Calculated properties

A copper dopant on an iron site in FeCo2 [P-3m1] (1 of 12 replaced) was studied in r2SCAN+rVV10, where its density of states N(E) averaged over approximately EF ± 0.4 eV equals 0.712 states/eV per atom, its spin polarization near the Fermi level equals -61.59 %, its net spin magnetic moment per cell equals 77.13 μB and its maximum local spin moment equals 3.023 μB.
Ca3Mg7Zn4 [C2/m] was studied in SOGGA, where its density of states N(E) averaged over approximately EF ± 0.4 eV equals 0.555 states/eV per atom.
Within r2SCAN+rVV10, Al substituting for Ni in Hf4NiSi [P4/mcc] (1 in 4) is found to have a density of states N(E) averaged over approximately EF ± 0.4 eV of 0.878 states/eV per atom.
A neutral copper-on-nickel antisite defect (site 2 of 4) in RhNi4CuAl6 [Amm2] (24-site supercell) was studied in DFT-PBEsol, where its density of states N(E) averaged over approximately EF ± 0.4 eV equals 0.372 states/eV per atom.
Within rev-vdW-DF2, a hafnium dopant on a tantalum site in Ti2TaSi6 [C222] (1 of 4 replaced) is found to have a density of states N(E) averaged over approximately EF ± 0.4 eV of 0.341 states/eV per atom.
A neutral Ta-on-Ir antisite in TaIr [P4/mmm] (32-atom cell) was studied in DFT-r2SCAN, where its density of states N(E) averaged over approximately EF ± 0.4 eV equals 0.637 states/eV per atom.
Within DFT-r2SCAN, an arsenic dopant on a tin site in Cu2Sn [P4/nmm] (1 of 8 replaced) is found to have a density of states N(E) averaged over approximately EF ± 0.4 eV of 0.303 states/eV per atom.
A tellurium dopant on a bismuth site in indium bismuthide (InBi) [P4/nmm] (1 of 16 replaced) was studied in DFT-PBEsol, where its density of states N(E) averaged over approximately EF ± 0.4 eV equals 0.348 states/eV per atom.
A nitrogen dopant on an oxygen site (next to 6 Cd) in Cd4HgO5 [C2/m] (1 of 15 replaced) was studied in DFT (LDA), where its density of states N(E) averaged over approximately EF ± 0.4 eV equals 0.325 states/eV per atom.
A niobium dopant on a tantalum site in Ta4AlGe [P4/mcc] (1 of 16 replaced) was studied in r2SCAN+SOC, where its density of states N(E) averaged over approximately EF ± 0.4 eV equals 0.547 states/eV per atom.
Within DFT-HSE06, SrIr2Ge2 [I4/mmm] is found to have a density of states N(E) averaged over approximately EF ± 0.4 eV of 0.216 states/eV per atom.
Within MS-PBEl, a niobium dopant on a vanadium site in C15 TaV2 (1 of 16 replaced) is found to have a density of states N(E) averaged over approximately EF ± 0.4 eV of 1.207 states/eV per atom.
Within AM05, PdCu4In [F-43m] is found to have a density of states N(E) averaged over approximately EF ± 0.4 eV of 0.360 states/eV per atom.
Cd substituting for Ge in Hf2Ge [I4/mcm] (1 in 8) was studied in DFT-PBEsol, where its density of states N(E) averaged over approximately EF ± 0.4 eV equals 0.584 states/eV per atom.
Ti9NbZn2 [P4/mmm] was studied in MVS, where its density of states N(E) averaged over approximately EF ± 0.4 eV equals 1.163 states/eV per atom.
A zinc dopant on a gold site in La6AuGa [C2/m] (1 of 4 replaced) was studied in r2SCAN+SOC, where its density of states N(E) averaged over approximately EF ± 0.4 eV equals 0.964 states/eV per atom.
Within MVS, In5GaS8 [I-4] is found to have a density of states N(E) averaged over approximately EF ± 0.4 eV of 0.235 states/eV per atom.
Within optB88-vdW, Mg5Ag5Zn2 [C2/m] is found to have a density of states N(E) averaged over approximately EF ± 0.4 eV of 0.284 states/eV per atom.
Within r2SCAN+rVV10, a germanium dopant on a platinum site in PtTe [R-3m] (1 of 14 replaced) is found to have a density of states N(E) averaged over approximately EF ± 0.4 eV of 0.448 states/eV per atom.
Within DFT-PBEsol, Sr2Bi3 [Pnna] is found to have a density of states N(E) averaged over approximately EF ± 0.4 eV of 0.326 states/eV per atom.
A neutral palladium vacancy in PdHF6 [C2/m] (32-site supercell) was studied in rVV10, where its density of states N(E) averaged over approximately EF ± 0.4 eV equals 0.885 states/eV per atom.
Within DFT-r2SCAN, a neutral In-on-Te antisite in InTe [Fm-3m] (32-atom cell) is found to have a density of states N(E) averaged over approximately EF ± 0.4 eV of 0.393 states/eV per atom.
Within DFT-r2SCAN, a neutral titanium-on-ruthenium antisite defect (next to 1 Ga, 6 Ru and 7 Ti) in Ti2Ru3Ga [P-3m1] (36-site supercell) is found to have a density of states N(E) averaged over approximately EF ± 0.4 eV of 0.490 states/eV per atom.
A tin dopant on an aluminum site in Ru2CoCu4Al [R3m] (1 of 4 replaced) was studied in r2SCAN+rVV10, where its density of states N(E) averaged over approximately EF ± 0.4 eV equals 0.529 states/eV per atom, its spin polarization near the Fermi level equals -6.41 %, its net spin magnetic moment per cell equals 13.77 μB and its maximum local spin moment equals 2.133 μB.
Within DFT-PBEsol, Mg2RhIn [Cmcm] is found to have a density of states N(E) averaged over approximately EF ± 0.4 eV of 0.435 states/eV per atom and an enthalpy of mixing ΔH_mix from the P63/mmc end members Rh3In and Mg3In of -226.1 meV/atom.
Within DFT-r2SCAN, a copper dopant on a rhodium site (site 2 of 2) in VRh6Al [P4/mmm] (1 of 24 replaced) is found to have a density of states N(E) averaged over approximately EF ± 0.4 eV of 0.770 states/eV per atom.
PtS [Fm-3m] was studied in WC, where its density of states N(E) averaged over approximately EF ± 0.4 eV equals 0.479 states/eV per atom.
Within DFT-PBEsol, a calcium dopant on a tantalum site (12-fold site) in Ta3B2 [P4/mbm] (1 of 18 replaced) is found to have a density of states N(E) averaged over approximately EF ± 0.4 eV of 0.356 states/eV per atom.
Within AM05, an antimony dopant on an arsenic site in Rh2Ni2AsP [P4mm] (1 of 4 replaced) is found to have a density of states N(E) averaged over approximately EF ± 0.4 eV of 0.250 states/eV per atom.
Mo substituting for Ta (site 5 of 7) in Ta7WC4 [Pm] (1 in 14) was studied in r2SCAN+SOC, where its density of states N(E) averaged over approximately EF ± 0.4 eV equals 0.323 states/eV per atom.
A gallium dopant on a boron site (3-fold site) in Ru2B3 [P6_3/mmc] (doped with 4.17% gallium) was studied in DFT-PBEsol, where its density of states N(E) averaged over approximately EF ± 0.4 eV equals 0.224 states/eV per atom.
Within TASK, 2H-TaSe2 [P63/mmc] is found to have a density of states N(E) averaged over approximately EF ± 0.4 eV of 0.595 states/eV per atom.